Computed values

Crystal; Space group; System; Method; D(E) averaged from about 0.2 eV below to about 0.2 eV above EF [states/eV per atom]
HfPtPd2; I4/mmm; (100) surface plane, 5.9 Å film; HSE; 0.337